Q: What does ωB97X-D3(BJ) give for the transition state of the gas-phase silylation Ir(EtCp)(CO)2 + SiH4 → Ir(SiH3)(CO)2 + EtCpH (singlet path, step 2 of 2; EtCpH: 1-ethylcyclopentadiene)?
A: The r_Ir–C (bond cleaved in the reaction) is 2.11 Å, the Mayer bond order (MBO) of the Ir–C bond cleaved during the reaction is 1.29, the r_H–Si (bond cleaved in the reaction) is 2.79 Å, the Mayer bond order (MBO) of the H–Si bond cleaved during the reaction is 0.03, the separation of the iridium and silicon atoms between which the reaction forms a bond is 2.37 Å and the Mayer bond order (MBO) of the Ir–Si bond created during the reaction is 0.90.